Relaxed structures from a DFT study of these cases, among others:
- a bilayer of GaSe-type Ga2SSe (S-Ga-Ga-Se from the bottom) on PtSe2 in AbC AccA stacking; sites lettered from the bottom, anions in capitals, strained to a common lattice
- a bilayer of GaSe-type Ga2SSe (S-Ga-Ga-Se from the bottom) on PtSe2 in AbC BaaB stacking; sites lettered from the bottom, anions in capitals, strained to a common lattice
- a bilayer of GaSe-type Ga2SSe (S-Ga-Ga-Se from the bottom) on PtSe2 midway between AbC AccA and AbC BaaB stacking; sites lettered from the bottom, anions in capitals, strained to a common lattice
- a bilayer of GaSe-type Ga2SSe (S-Ga-Ga-Se from the bottom) on PtSe2 in AbC CbbC stacking; sites lettered from the bottom, anions in capitals, strained to a common lattice
- a bilayer of GaSe-type Ga2SSe (S-Ga-Ga-Se from the bottom) on PtSe2 sliding from AbC AccA to AbC BaaB stacking; sites lettered from the bottom, anions in capitals, strained to a common lattice
- a bilayer of GaSe-type Ga2SSe (S-Ga-Ga-Se from the bottom) on PtSe2 with its upper layer shifted 1/6 of the cell's long diagonal from AbC CbbC stacking; sites lettered from the bottom, anions in capitals, strained to a common lattice
- a bilayer of GaSe-type Ga2SSe (S-Ga-Ga-Se from the bottom) on PtSe2 with its upper layer shifted 5/12 of the cell's long diagonal from AbC CbbC stacking; sites lettered from the bottom, anions in capitals, strained to a common lattice
- a bilayer of GaSe-type Ga2SSe (S-Ga-Ga-Se from the bottom) on PtSe2 with its upper layer shifted 7/12 of the cell's long diagonal from AbC CbbC stacking; sites lettered from the bottom, anions in capitals, strained to a common lattice

They can include metastable forms, forms that only their symmetry keeps from distorting, and reference structures, such as a clean host or a free molecule. Many lattices were held, and may come from another functional.

A free-standing sheet (2 Ga, 1 S and 1 Se atoms), relaxed in r2SCAN+rVV10:
4
Lattice="3.1829 -1.8377 0 3.1829 1.8377 0 0 0 19" pbc="T T F"
S 0 0 7.169
Ga 2.122 0 8.2
Ga 2.122 0 10.635
Se 0 0 11.831

A free-standing sheet (2 Ga, 1 Pt, 1 S and 3 Se atoms), relaxed in r2SCAN+rVV10:
7
Lattice="3.1829 -1.8377 0 3.1829 1.8377 0 0 0 25" pbc="T T F"
Se 0 0 6.892
Pt 2.122 0 8.225
Se 4.244 0 9.559
S 4.244 0 13.416
Ga 2.122 0 14.447
Ga 2.122 0 16.882
Se 4.244 0 18.078

A free-standing sheet (2 Ga, 1 Pt, 1 S and 3 Se atoms), relaxed in r2SCAN+rVV10 with the layers' lateral shift held:
7
Lattice="3.1829 -1.8377 0 3.1829 1.8377 0 0 0 25" pbc="T T F"
Se 0.001 0 7.049
Pt 2.124 0 8.383
Se 4.241 0 9.716
S 5.321 0 13.278
Ga 3.195 0 14.309
Ga 3.169 0 16.744
Se 5.291 0 17.94

A free-standing sheet (2 Ga, 1 Pt, 1 S and 3 Se atoms), relaxed in r2SCAN+rVV10:
7
Lattice="3.1829 -1.8377 0 3.1829 1.8377 0 0 0 25" pbc="T T F"
Se 0 0 7.253
Pt 2.122 0 8.589
Se 4.244 0 9.917
S 0 0 13.061
Ga 4.244 0 14.09
Ga 4.244 0 16.525
Se 0 0 17.722

A free-standing sheet (2 Ga, 1 Pt, 1 S and 3 Se atoms), relaxed in r2SCAN+rVV10 with the layers' lateral shift held:
7
Lattice="3.1829 -1.8377 0 3.1829 1.8377 0 0 0 25" pbc="T T F"
Se 0 0 7.22
Pt 2.12 0 8.556
Se 4.246 0 9.885
S 0.522 0 13.103
Ga 4.766 0 14.132
Ga 4.783 0 16.567
Se 0.539 0 17.764

A free-standing sheet (2 Ga, 1 Pt, 1 S and 3 Se atoms), relaxed in r2SCAN+rVV10 with the layers' lateral shift held:
7
Lattice="3.1829 -1.8377 0 3.1829 1.8377 0 0 0 25" pbc="T T F"
Se 0 0 7.194
Pt 2.121 0 8.529
Se 4.245 0 9.86
S 1.06 0 13.128
Ga 5.301 0 14.157
Ga 5.307 0 16.593
Se 1.063 0 17.789

A free-standing sheet (2 Ga, 1 Pt, 1 S and 3 Se atoms), relaxed in r2SCAN+rVV10 with the layers' lateral shift held:
7
Lattice="3.1829 -1.8377 0 3.1829 1.8377 0 0 0 25" pbc="T T F"
Se 0.001 0 7.226
Pt 2.122 0 8.56
Se 4.243 0 9.892
S 1.599 0 13.098
Ga 5.839 0 14.128
Ga 5.83 0 16.563
Se 1.586 0 17.76

A free-standing sheet (2 Ga, 1 Pt, 1 S and 3 Se atoms), relaxed in r2SCAN+rVV10:
7
Lattice="3.1829 -1.8377 0 3.1829 1.8377 0 0 0 25" pbc="T T F"
Se 0 0 7.259
Pt 2.122 0 8.593
Se 4.244 0 9.925
S 2.122 0 13.056
Ga 0 0 14.086
Ga 0 0 16.521
Se 2.122 0 17.718

A free-standing sheet (2 Ga, 1 Pt, 1 S and 3 Se atoms), relaxed in r2SCAN+rVV10 with the layers' lateral shift held:
7
Lattice="3.1829 -1.8377 0 3.1829 1.8377 0 0 0 25" pbc="T T F"
Se 6.364 0 7.052
Pt 2.121 0 8.385
Se 4.247 0 9.719
S 3.167 0 13.276
Ga 1.05 0 14.307
Ga 1.075 0 16.742
Se 3.196 0 17.938

A free-standing sheet (1 Pt and 2 Se atoms), relaxed in rev-vdW-DF2:
3
Lattice="3.2064 -1.8512 0 3.2064 1.8512 0 0 0 17" pbc="T T F"
Se 0 0 7.164
Pt 2.138 0 8.5
Se 4.275 0 9.836

A free-standing sheet (2 Ga, 1 S and 1 Se atoms), relaxed in rev-vdW-DF2:
4
Lattice="3.2064 -1.8512 0 3.2064 1.8512 0 0 0 19" pbc="T T F"
S 0 0 7.142
Ga 2.138 0 8.189
Ga 2.138 0 10.641
Se 0 0 11.858

A free-standing sheet (2 Ga, 1 Pt, 1 S and 3 Se atoms), relaxed in rev-vdW-DF2:
7
Lattice="3.2064 -1.8512 0 3.2064 1.8512 0 0 0 25" pbc="T T F"
Se 0 0 6.911
Pt 2.138 0 8.248
Se 4.275 0 9.586
S 4.275 0 13.352
Ga 2.138 0 14.402
Ga 2.138 0 16.854
Se 4.275 0 18.072

A free-standing sheet (2 Ga, 1 Pt, 1 S and 3 Se atoms), relaxed in rev-vdW-DF2 with the layers' lateral shift held:
7
Lattice="3.2064 -1.8512 0 3.2064 1.8512 0 0 0 25" pbc="T T F"
Se 0.001 0 7.064
Pt 2.14 0 8.401
Se 4.272 0 9.737
S 5.361 0 13.218
Ga 3.219 0 14.267
Ga 3.192 0 16.72
Se 5.329 0 17.937

A free-standing sheet (2 Ga, 1 Pt, 1 S and 3 Se atoms), relaxed in rev-vdW-DF2:
7
Lattice="3.2064 -1.8512 0 3.2064 1.8512 0 0 0 25" pbc="T T F"
Se 0 0 7.281
Pt 2.138 0 8.621
Se 4.275 0 9.951
S 0 0 12.989
Ga 4.275 0 14.038
Ga 4.275 0 16.491
Se 0 0 17.708

A free-standing sheet (2 Ga, 1 Pt, 1 S and 3 Se atoms), relaxed in rev-vdW-DF2 with the layers' lateral shift held:
7
Lattice="3.2064 -1.8512 0 3.2064 1.8512 0 0 0 25" pbc="T T F"
Se 0 0 7.251
Pt 2.136 0 8.591
Se 4.277 0 9.923
S 0.526 0 13.029
Ga 4.801 0 14.077
Ga 4.818 0 16.53
Se 0.543 0 17.748

A free-standing sheet (2 Ga, 1 Pt, 1 S and 3 Se atoms), relaxed in rev-vdW-DF2 with the layers' lateral shift held:
7
Lattice="3.2064 -1.8512 0 3.2064 1.8512 0 0 0 25" pbc="T T F"
Se 0.001 0 7.215
Pt 2.136 0 8.554
Se 4.276 0 9.888
S 1.068 0 13.061
Ga 5.34 0 14.11
Ga 5.346 0 16.563
Se 1.071 0 17.781

A free-standing sheet (2 Ga, 1 Pt, 1 S and 3 Se atoms), relaxed in rev-vdW-DF2 with the layers' lateral shift held:
7
Lattice="3.2064 -1.8512 0 3.2064 1.8512 0 0 0 25" pbc="T T F"
Se 0.001 0 7.252
Pt 2.137 0 8.59
Se 4.274 0 9.925
S 1.61 0 13.028
Ga 5.882 0 14.077
Ga 5.874 0 16.53
Se 1.598 0 17.748

A free-standing sheet (2 Ga, 1 Pt, 1 S and 3 Se atoms), relaxed in rev-vdW-DF2:
7
Lattice="3.2064 -1.8512 0 3.2064 1.8512 0 0 0 25" pbc="T T F"
Se 0 0 7.28
Pt 2.138 0 8.618
Se 4.275 0 9.953
S 2.138 0 12.989
Ga 0 0 14.038
Ga 0 0 16.492
Se 2.138 0 17.709

A free-standing sheet (2 Ga, 1 Pt, 1 S and 3 Se atoms), relaxed in rev-vdW-DF2 with the layers' lateral shift held:
7
Lattice="3.2064 -1.8512 0 3.2064 1.8512 0 0 0 25" pbc="T T F"
Se 6.411 0 7.066
Pt 2.136 0 8.404
Se 4.278 0 9.74
S 3.19 0 13.216
Ga 1.058 0 14.265
Ga 1.082 0 16.718
Se 3.22 0 17.936

A free-standing sheet (1 Pt and 2 Se atoms), relaxed in optB86b-vdW:
3
Lattice="3.2011 -1.8482 0 3.2011 1.8482 0 0 0 17" pbc="T T F"
Se 0 0 7.161
Pt 2.134 0 8.5
Se 4.268 0 9.839

A free-standing sheet (2 Ga, 1 S and 1 Se atoms), relaxed in optB86b-vdW:
4
Lattice="3.2011 -1.8482 0 3.2011 1.8482 0 0 0 19" pbc="T T F"
S 0 0 7.143
Ga 2.134 0 8.191
Ga 2.134 0 10.639
Se 0 0 11.858

A free-standing sheet (2 Ga, 1 Pt, 1 S and 3 Se atoms), relaxed in optB86b-vdW:
7
Lattice="3.2011 -1.8482 0 3.2011 1.8482 0 0 0 25" pbc="T T F"
Se 0 0 6.914
Pt 2.134 0 8.254
Se 4.268 0 9.594
S 4.268 0 13.352
Ga 2.134 0 14.402
Ga 2.134 0 16.851
Se 4.268 0 18.07

A free-standing sheet (2 Ga, 1 Pt, 1 S and 3 Se atoms), relaxed in optB86b-vdW with the layers' lateral shift held:
7
Lattice="3.2011 -1.8482 0 3.2011 1.8482 0 0 0 25" pbc="T T F"
Se 0.001 0 7.065
Pt 2.136 0 8.405
Se 4.265 0 9.743
S 5.353 0 13.22
Ga 3.214 0 14.27
Ga 3.186 0 16.718
Se 5.32 0 17.937

A free-standing sheet (2 Ga, 1 Pt, 1 S and 3 Se atoms), relaxed in optB86b-vdW:
7
Lattice="3.2011 -1.8482 0 3.2011 1.8482 0 0 0 25" pbc="T T F"
Se 0 0 7.278
Pt 2.134 0 8.621
Se 4.268 0 9.953
S 0 0 12.994
Ga 4.268 0 14.043
Ga 4.268 0 16.492
Se 0 0 17.711

A free-standing sheet (2 Ga, 1 Pt, 1 S and 3 Se atoms), relaxed in optB86b-vdW with the layers' lateral shift held:
7
Lattice="3.2011 -1.8482 0 3.2011 1.8482 0 0 0 25" pbc="T T F"
Se 0 0 7.247
Pt 2.132 0 8.59
Se 4.27 0 9.924
S 0.524 0 13.034
Ga 4.793 0 14.084
Ga 4.81 0 16.532
Se 0.542 0 17.751

A free-standing sheet (2 Ga, 1 Pt, 1 S and 3 Se atoms), relaxed in optB86b-vdW with the layers' lateral shift held:
7
Lattice="3.2011 -1.8482 0 3.2011 1.8482 0 0 0 25" pbc="T T F"
Se 0.001 0 7.214
Pt 2.133 0 8.555
Se 4.269 0 9.891
S 1.066 0 13.065
Ga 5.332 0 14.115
Ga 5.338 0 16.564
Se 1.069 0 17.783

A free-standing sheet (2 Ga, 1 Pt, 1 S and 3 Se atoms), relaxed in optB86b-vdW with the layers' lateral shift held:
7
Lattice="3.2011 -1.8482 0 3.2011 1.8482 0 0 0 25" pbc="T T F"
Se 0.001 0 7.248
Pt 2.134 0 8.589
Se 4.267 0 9.926
S 1.608 0 13.033
Ga 5.872 0 14.083
Ga 5.864 0 16.532
Se 1.595 0 17.751

A free-standing sheet (2 Ga, 1 Pt, 1 S and 3 Se atoms), relaxed in optB86b-vdW:
7
Lattice="3.2011 -1.8482 0 3.2011 1.8482 0 0 0 25" pbc="T T F"
Se 0 0 7.277
Pt 2.134 0 8.618
Se 4.268 0 9.956
S 2.134 0 12.993
Ga 0 0 14.043
Ga 0 0 16.493
Se 2.134 0 17.712

A free-standing sheet (2 Ga, 1 Pt, 1 S and 3 Se atoms), relaxed in optB86b-vdW with the layers' lateral shift held:
7
Lattice="3.2011 -1.8482 0 3.2011 1.8482 0 0 0 25" pbc="T T F"
Se 6.4 0 7.067
Pt 2.133 0 8.407
Se 4.271 0 9.746
S 3.184 0 13.218
Ga 1.056 0 14.268
Ga 1.081 0 16.716
Se 3.216 0 17.936

A free-standing sheet (2 Ga, 1 S and 1 Se atoms), relaxed in LDA:
4
Lattice="3.1591 -1.8239 0 3.1591 1.8239 0 0 0 19" pbc="T T F"
S 0 0 7.186
Ga 2.106 0 8.213
Ga 2.106 0 10.62
Se 0 0 11.814

A free-standing sheet (2 Ga, 1 Pt, 1 S and 3 Se atoms), relaxed in LDA:
7
Lattice="3.1591 -1.8239 0 3.1591 1.8239 0 0 0 25" pbc="T T F"
Se 0 0 6.993
Pt 2.106 0 8.307
Se 4.212 0 9.622
S 4.212 0 13.363
Ga 2.106 0 14.393
Ga 2.106 0 16.8
Se 4.212 0 17.994

A free-standing sheet (2 Ga, 1 Pt, 1 S and 3 Se atoms), relaxed in LDA with the layers' lateral shift held:
7
Lattice="3.1591 -1.8239 0 3.1591 1.8239 0 0 0 25" pbc="T T F"
Se 0.001 0 7.161
Pt 2.108 0 8.476
Se 4.21 0 9.79
S 5.278 0 13.217
Ga 3.169 0 14.246
Ga 3.148 0 16.654
Se 5.254 0 17.848

A free-standing sheet (2 Ga, 1 Pt, 1 S and 3 Se atoms), relaxed in LDA:
7
Lattice="3.1591 -1.8239 0 3.1591 1.8239 0 0 0 25" pbc="T T F"
Se 0 0 7.436
Pt 2.106 0 8.755
Se 4.212 0 10.063
S 0 0 12.946
Ga 4.212 0 13.975
Ga 4.212 0 16.383
Se 0 0 17.577

A free-standing sheet (2 Ga, 1 Pt, 1 S and 3 Se atoms), relaxed in LDA with the layers' lateral shift held:
7
Lattice="3.1591 -1.8239 0 3.1591 1.8239 0 0 0 25" pbc="T T F"
Se 0 0 7.39
Pt 2.104 0 8.708
Se 4.214 0 10.018
S 0.517 0 12.997
Ga 4.729 0 14.027
Ga 4.749 0 16.435
Se 0.536 0 17.629

A free-standing sheet (2 Ga, 1 Pt, 1 S and 3 Se atoms), relaxed in LDA with the layers' lateral shift held:
7
Lattice="3.1591 -1.8239 0 3.1591 1.8239 0 0 0 25" pbc="T T F"
Se 0.001 0 7.35
Pt 2.105 0 8.667
Se 4.213 0 9.979
S 1.051 0 13.032
Ga 5.26 0 14.063
Ga 5.269 0 16.471
Se 1.056 0 17.665

A free-standing sheet (2 Ga, 1 Pt, 1 S and 3 Se atoms), relaxed in LDA with the layers' lateral shift held:
7
Lattice="3.1591 -1.8239 0 3.1591 1.8239 0 0 0 25" pbc="T T F"
Se 0.001 0 7.39
Pt 2.106 0 8.706
Se 4.211 0 10.019
S 1.586 0 12.996
Ga 5.794 0 14.027
Ga 5.787 0 16.435
Se 1.575 0 17.629

A free-standing sheet (2 Ga, 1 Pt, 1 S and 3 Se atoms), relaxed in LDA:
7
Lattice="3.1591 -1.8239 0 3.1591 1.8239 0 0 0 25" pbc="T T F"
Se 0 0 7.429
Pt 2.106 0 8.745
Se 4.212 0 10.058
S 2.106 0 12.95
Ga 0 0 13.981
Ga 0 0 16.389
Se 2.106 0 17.583

A free-standing sheet (2 Ga, 1 Pt, 1 S and 3 Se atoms), relaxed in LDA with the layers' lateral shift held:
7
Lattice="3.1591 -1.8239 0 3.1591 1.8239 0 0 0 25" pbc="T T F"
Se 6.317 0 7.167
Pt 2.105 0 8.481
Se 4.214 0 9.796
S 3.147 0 13.212
Ga 1.045 0 14.242
Ga 1.063 0 16.65
Se 3.169 0 17.844

A free-standing sheet (2 Ga, 1 Pt, 1 S and 3 Se atoms), relaxed in r2SCAN+rVV10 with the layers' lateral shift held:
7
Lattice="3.1829 -1.8377 0 3.1829 1.8377 0 0 0 25" pbc="T T F"
Se 3.183 1.836 7.133
Pt 2.121 -0.002 8.467
Se 4.244 0.004 9.799
S 1.06 0.443 13.188
Ga 5.302 0.449 14.218
Ga 5.306 0.472 16.653
Se 1.063 0.473 17.85
